Crystal & System & Functional & Remark & Result \\
\hline
(101) surface of α-cristobalite SiO2 with 4.9 Q³ silanols/nm² & band of the skeletal bend at N bonded to two C and Mo (mixed with the skeletal bend at Mo bonded to three N and O; one mode per cell) at the reacting site after the step O-H* + Mo(NtBu)2(NMe2)2 → O-Mo(NtBu)2(NMe2)* + HNMe2, computational cell 1.6 nm² in area & rev-vdW-DF2 & such values missed their lab check in r2SCAN+rVV10; the product may have lower forms & harmonic wavenumber 326 cm-1 \\
Si(001)-2×1 without spectator adsorbates & band of the bend of SiH bonded to three Si (2 modes per cell) at the reacting site before the step Cl* + H* → HCl(g) (at the two atoms of one dimer (Si-Cl and Si-H)), computational cell 2.4 nm² in area & r²SCAN+rVV10 & - & harmonic wavenumber (intensity-weighted mean) 620 cm-1; harmonic wavenumber with D in place of H 456 cm-1 \\